crystal  space group  case  method  remark  result
a free-standing (100) film of 7 cation layers cut from rock salt (Fm-3m) MgO  -  3×3 cell, bare, doped with 1 Ca for Mg per 79 Å² cell, dopants in the second cation layer  r2SCAN+rVV10  this method missed its lab check  segregation energy from the film's middle (negative if favorable) -0.050 eV per Ca
amorphous Ta₂O₅ with 4.7 OH/nm²  -  reaction O-H* + AlEt3 → O-AlEt2* + C2H6 (first ligand exchange), 1.27 nm² cell  RPBE//r2SCAN+rVV10  not checked against measurements; one patch of a glass that a learned potential made  adsorption energy before reaction (negative if bound) -0.09 eV; reaction energy after desorption of the gaseous product, relative to the separated reactants -2.32 eV; reaction energy at the most stable site found, from separated reactants to separated products -2.52 eV; E_rxn with the gaseous product still adsorbed, relative to the separated reactants -1.36 eV
silicon (space group Fd-3m) substitutionally doped with germanium to 7.7×10²⁰ atoms/cm³ (1.56 atomic percent)  -  periodic array of neutral dopants, at the undoped r2SCAN lattice, no spin-orbit coupling  DFT-r2SCAN  not checked against measurements  free carriers per dopant in the host bands 0.00
surface reaction Ru(acac)2(ads) → Ru(acac)(ads) + acac(ads) on Ru(101̄1)  -  acac: acetylacetonate  harmonic transition-state theory on r2SCAN+rVV10//rev-vdW-DF2  the same calculation in rev-vdW-DF2 missed its lab check on barriers; no saddle, and the path may rise further  log₁₀ of the forward rate constant k_f (s⁻¹) at 200 °C 0.7; log₁₀ of the forward rate constant k_f (s⁻¹) at 300 °C 3.1; log₁₀ of the forward rate constant k_f (s⁻¹) at 400 °C 4.7
the gas-phase dissociation CoI(CO) → CoI + CO  -  -  CCSD(T)//ωB97X-D3(BJ)  not checked against measurements  BDE at 0 K 1.88 eV
bare (100) face of TiN  -  reaction MoO2Br2 → MoO2Br2* (between the inhibitors) at a full inhibitor layer of aniline (bound by aniline → C6H6N* + ½ H2; 4.5 per nm²), 1.78 nm² cell, gas at 10 Pa  transition-state theory on rev-vdW-DF2//r2SCAN+rVV10  not checked against measurements; from a constrained structure, not a true saddle; its electronic state is in doubt; the top may be a constrained point on the way into the layer; with estimated vibrations  log10 of the site-normalized net reaction rate in s⁻¹ at 250 °C, with competing channels neglected -8.6; log10 of the site-normalized net reaction rate in s⁻¹ at 400 °C, with competing channels neglected -6.9; log10 of the site-normalized net reaction rate in s⁻¹ at 550 °C, with competing channels neglected -5.8
gas-phase reaction AlF3 + H2S → AlF2(SH) + HF  -  -  CCSD(T)//PBE0-D3(BJ)  not checked against measurements; the saddle lies below the separated products; the barrier from the reactants' complex may be much higher  one-step barrier height in enthalpy at 298 K with respect to the free reactants 9.3 kJ mol⁻¹
HF₂⁻-mediated Si–O bond scission in the SiO₂ model cluster Si(OH)₃-OSi(OH)₃ in water  -  no further explicit waters, etchant at 1 mol/L, associative path  r2SCAN-D4/SMD//B3LYP-D4  this method missed its lab check; with so few waters the separated reactants lie too high, so the etchant seems too reactive  ΔG(separated reactants → reactant complex) at 25 °C -29.9 kJ mol⁻¹; Gibbs free energy of the first transition state (Si-F bond formation) relative to the separated reactants at 25 °C 12.9 kJ mol⁻¹; ΔG(separated reactants → intermediate adduct) at 25 °C -5.1 kJ mol⁻¹; relative Gibbs energy of TS2 (Si-O cleavage and H transfer, 25 °C, separated reactants = 0) 16.1 kJ mol⁻¹; Gibbs free energy of the product complex relative to the separated reactants at 25 °C -15.0 kJ mol⁻¹
cubic gallium arsenide  -  As-site C, charge -1, no free-carrier scattering, 1e20 defects/cm³, 300 K, relaxation-time approximation  PBEsol (partly with r2SCAN force constants) + T-matrix and Boltzmann transport  the same calculation in r2SCAN missed its lab check on dopants that give free carriers; the defect's scattering is probably a little low  phonon frequency at 50% cumulative lattice thermal conductivity 1.4 THz; cutoff phonon mean free path for 50% accumulation of κ_lat 270 nm
zinc-blende GeSi  -  Si-site Mg, ordered model, charge -2, no free-carrier scattering, 1e20 defects/cm³  HSE06 (partly with r2SCAN force constants) + T-matrix and Boltzmann transport  the same calculation in r2SCAN missed its lab check on dopants that give free carriers; the change in the bonds probably reaches beyond the atoms calculated; the real, disordered material conducts heat much less well  mean defect-induced phonon scattering rate at 0.5 THz 0.028 ns⁻¹; mean defect-induced phonon scattering rate at 1 THz 0.51 ns⁻¹; mean defect-induced phonon scattering rate at 1.5 THz 3.5 ns⁻¹; mean defect-induced phonon scattering rate at 2 THz 32 ns⁻¹; mean defect-induced phonon scattering rate at 3 THz 130 ns⁻¹; mean defect-induced phonon scattering rate at 4 THz 74 ns⁻¹
CuAu-type InGaAs₂  -  diffusion of interstitial Ti, an ordered alloy, path: the lowest for long-range travel within one plane, charge +2  DFT-PBEsol  a rival form or path lies close; not checked against measurements  pressure derivative of the migration barrier, dE_m/dP 12.8 Å^3; biaxial strain sensitivity of the activation energy for migration, (001) plane, tension positive -26 meV/%; smallest (signed) strain coefficient of the migration barrier over all orientations, uniaxial tension along tetragonal [100] -23 meV/%; max. dE_m/dε over orientations (uniaxial stress ∥ [100], tetragonal cell, tensile ε > 0) -1 meV/%
bilayer PtS₂ (antiparallel, AbC AcB stacking)  -  under a vertical pressure of 8 GPa, sites lettered from the bottom, anions in capitals  DFT (LDA)  not checked against measurements  van der Waals gap (distance between facing atomic planes) 2.200 Å; potential step (top vacuum minus bottom vacuum) 199.7 mV; ω_shear (rigid layers) 35.9 cm⁻¹; rigid-layer LBM frequency 66.5 cm⁻¹; average electrostatic potential at the top-layer atoms relative to the bottom-layer atoms 183.7 mV
gaseous TiF3  -  name: titanium trifluoride  binary-encounter-Bethe (BEB) theory on Hartree-Fock orbitals with an ωB97M-V threshold  not checked against measurements; Hartree-Fock's electronic state may differ from DFT's  maximum total electron-impact ionization cross section 5.73 Å²; electron energy at the ionization cross section maximum 122 eV
a free-standing (001) film of 8 cation layers cut from polar orthorhombic (Pca21) HfO2  -  polar axis c, with 1 × (F⁻ added on the positive face and O replaced by F on the negative face) per 26 Å² cell  HSE06 on r2SCAN+rVV10 geometries  not checked against measurements; rough, as the bare film leaves this phase  formation energy per surface charge pair from the bare film and HF, with H₂O as byproduct (negative values are favorable) -0.727 eV
wurtzite aluminum nitride  -  Al-site Si, net spin 1 μB at charge 0 and 0 μB at charge -1  DD-r2SCAN  one charge is never the lowest (negative U)  generalized coordinate change ΔQ, charge states 0/-1 2.84 amu^½ Å; maximum atomic displacement between charge states 0 and -1 0.46 Å
amorphous SiO₂ with 4.1 OH/nm²  -  MoOCl4 adsorbed on a full inhibitor layer of ethanol (bound by EtOH + OH* → C2H5O* + H2O; 3.4 per nm²), less one molecule per cell,, 1.45 nm² cell  ωB97M-V//r2SCAN+rVV10  not checked against measurements; one patch of a glass that a learned potential made; the slab has a lower form  E_ads of the molecule (negative = bound) -1.05 eV
amorphous In-Zn oxide (In:Zn = 2:1)  -  In atom (bonded to 6 O; 2.60 Å from the defect) at an O vacancy (charge +2; the missing O was bonded to 3 In and 1 Zn; nearest metals Zn at 1.9 Å, In at 2.3 Å, In at 2.6 Å, In at 2.7 Å and In at 3.2 Å)  HSE06 on r2SCAN geometries  such values missed their lab check, which had only other elements; a learned potential made the glass  ¹¹⁵In quadrupolar coupling constant C_Q -293 MHz
O-covered Mo(110) (0.50 ML, threefold sites, 2×1)  -  Cl atom (in Cl3Hf; bonded to Hf) of the adsorbed product of the step HfCl4 → HfCl3* + Cl*, coverage 0.89 per nm²  r2SCAN ΔSCF on r2SCAN+rVV10 geometries  its lab check passed, but had no case like this; the product may have lower forms  Cl 2p3/2 XPS peak position on a Fermi-referenced binding-energy scale calibrated with one measured line 199.01 eV
a-InGaZnO₄ obtained at a quenching rate of 270 K ps⁻¹  -  In atom (with a share of the trapped electrons; neighbours O at 2.08, 2.14, 2.26, 2.31 and 2.51 Å; nearest metal Zn at 2.89 Å; 1.88 Å from the defect) at an O vacancy (charge 0; the missing O was bonded to 2 In and 2 Zn; nearest metals Zn at 1.5 Å, Zn at 1.9 Å, In at 1.9 Å, In at 2.4 Å and Ga at 3.5 Å)  LAK ΔSCF on r2SCAN geometries  not checked against measurements; a learned potential made the glass  In 3d binding energy relative to the average for indium in the defect-free film -0.46 eV
bare W(110)  -  surface W atom (bonded to 10 W, and to C of the adsorbate; level with the adsorbate-free surface's top heavy atom) beside intact adsorbed acetic acid, coverage 0.88 per nm²  PBEsol ΔSCF on r2SCAN+rVV10 geometries  its lab check passed, but had no case like this; at best metastable, as a reacted form is lower  W 4f7/2 XPS peak position on a Fermi-referenced binding-energy scale calibrated with one measured line 31.13 eV; W 4f7/2 core-level shift with respect to the substrate line -0.26 eV
zinc-blende boron phosphide  -  P-site O  DD-RSH-CAM  this method missed its lab check  max. stable charge state q 1 e; lowest stable charge state q -1 e
gas-phase reaction NbCl3 → NbCl2 + Cl  -  -  a collision-limit estimate on ωB97M-V//PBE0-D3(BJ) with Lindemann falloff  not checked against measurements  log₁₀ k_ub (s⁻¹), upper bound at T = 300 °C and p(N₂) = 100 Pa -24.3
rutile MgF2  P42/mnm  interstitial Si  r2SCAN with HSE06 band edges  a lower state may be missing; a charge may not be stable  lowest stable charge state q -3 e
indium antimonide-I  -  Zn in an interstitial position  DD-RSH-CAM  an unsure finite-size correction; a lower state may be missing; spin-orbit coupling matters here, and is left out; a less sure level; a charge may not be stable; this method missed its lab check  (+2/+1) defect level above the top of the valence band 0.17 eV; (+2/+1) defect level below the bottom of the conduction band 0.26 eV
argutite (germanium dioxide)  -  Ge-site Si, charge 0, atom: O with 1 Si at 1.85 Å and 2 Ge at 1.90 Å, 1.8 Å from the defect  HSE06 ΔSCF on r2SCAN geometries  such values missed their lab check  O 1s BE shift vs. pristine crystal -0.02 eV
zinc-blende boron nitride  -  N self-interstitial, charge 0, spin 1/2, about D2 symmetry, nucleus: N with 1 N at 1.27 Å and 2 B at 1.44 Å, part of the defect and with the most spin, mean of 2 alike  r2SCAN on HSE06 geometries  in a test radical the isotropic part was over 25% off the all-electron value  ¹⁴N Fermi contact hyperfine constant 19.3 MHz; axial part b of the ¹⁴N hyperfine interaction (A∥ = a_iso + 2b) 23.3 MHz
a-InGaZnO (In:Ga:Zn = 1:2:1)  -  Ga atom (bonded to 4 O; to 5 O without the defect; 3.60 Å from the defect) at interstitial H (charge -1; as a hydroxyl; nearest metals Zn at 2.5 Å, Zn at 2.5 Å, Zn at 2.5 Å, Ga at 3.2 Å and Ga at 3.2 Å)  HSE06 on r2SCAN geometries  such values missed their lab check; a learned potential made the glass; metals trap two of the electrons, and in HSE06 such forms are almost never as stable as charge +1; includes a lasting rearrangement of the glass  ⁷¹Ga quadrupole coupling constant (C_Q) 23.6 MHz
single-layer ZrS₂ stacked on polar single-layer Ga₂Se₃ with the α-In₂Se₃ structure  -  1×1 on 1×1 cells, the polar layer strained to fit, the polar layer's dipole away from ZrS2, which lies on its sixfold side  rev-vdW-DF2 with spin-orbit coupling  not checked against measurements  valence band edge relative to the vacuum level above the top surface (at 0.24 of the distance from Γ to M) -5.879 eV; share of the VBM partial charge density in layer 1 from the bottom 100 %; share of the VBM partial charge density in layer 2 from the bottom 0.00 %; CBM energy at the M point referenced to the top-surface vacuum level -5.527 eV; layer 1 contribution to the CBM (layers counted from the bottom) 5 %; layer 2 contribution to the CBM (layers counted from the bottom) 95 %
amorphous TiO₂ with 4.1 OH/nm²  -  reaction O-[C5H13O2Si]* + MoO2Cl2 → O-MoOCl2(O[C5H13O2Si])* at a full inhibitor layer of trimethoxy(propyl)silane (bound by Si(nPr)(OMe)3 + H* → SiC5H13O2* + CH4O; 2.0 per nm²), 1.46 nm² cell, gas at 10 Pa  transition-state theory on r2SCAN+rVV10  not checked against measurements; an unconfirmed saddle; one patch of a glass that a learned potential made; with estimated vibrations  lg(A/s⁻¹) for the forward reaction of the adsorbed reactant, T = 400 °C 13.2; common logarithm of the forward reaction rate coefficient (per second, from the adsorbed state) at 400 °C -1.3
a-InGaZnO (In:Ga:Zn = 4:2:3)  -  Ga atom (bonded to 4 O; 3.78 Å from the defect) (the lower in coupling of 2 such) at an O vacancy (charge 0; the missing O was bonded to 2 In and 1 Ga; nearest metals Ga at 1.4 Å, In at 1.8 Å, In at 2.3 Å, Zn at 2.7 Å and Zn at 3.4 Å)  LAK on r2SCAN geometries  such values missed their lab check; a learned potential made the glass  ⁷¹Ga quadrupole coupling constant (C_Q) 11.2 MHz
gaseous SnCl3(dmae)⁻  -  doublet, anion of: trichloro(2-dimethylaminoethoxo)tin  ωB97X-D3(BJ)  -  stockholder (Hirshfeld) charge on Sn 0.39 e; least positive chlorine partial atomic charge (Hirshfeld) -0.37 e; highest q_Hirshfeld among the Cl atoms -0.34 e; Hirshfeld charge on the 2-dimethylaminoethoxo ligand -0.31 e; spin population (Hirshfeld) of the tin atom 0.45; lowest Hirshfeld spin population on a single Cl atom 0.11
Sn-O scission by NH₃(aq) in Sn(CH₃)(OH)₂-OSn(OH)₂CH₃ (Sn-oxo resist cluster model)  -  3 further explicit waters, etchant at 1 mol/L, a path on which the metal first binds the new group  ωB97M-V/SMD//B3LYP-D4  this method missed its lab check; the metal has fewer neighbors than in many solids, so may react far more easily than its film; the metal may hold too few waters; ωB97M-V's barriers on metals are below measured ones; forms with a further bridge, which can be much lower, were left out  maximum Gibbs energy rise from the reactants or any minimum to a later transition state at 25 °C 24.8 kJ mol⁻¹; log10 of the pseudo-first-order Eyring rate constant per bond in s⁻¹ at 25 °C and 1 mol/L etchant 8.4